DFT results

1. CdSnAs₂ (101) (I4̄2d)/CdSnP₂ (101) (I4̄2d) interface, coincidence cell 3: r2SCAN+rVV10 (remark: not checked against measurements) valence offset (film less substrate) 0.32 eV, conduction offset (film less substrate) -0.51 eV
2. WN (101̄2) (P6̄m2)/C (100) (Fd3̄m) interface: r2SCAN+rVV10 shortest distance across 2.01 Å